At the SOGGA11 level, In₂MoO₈Te (Cmmm, no. 65) (remark: doubtful) shows a computed band gap of 0.0 eV.
According to SevenNet-l3i5+D3(BJ) (machine-learned potential), RhAsSe (P213) has a volume of 18 Å³ per atom.
At the HISS+SOC level, Cu₂VZn₃ (P4/mmm, no. 123) shows a density of states within about 0.2 eV of the Fermi level of 0.275 states/eV per atom.
According to OFR2, NbO₄Sr₂ (I4/mmm, no. 139) has a volume of 14 Å³ per atom.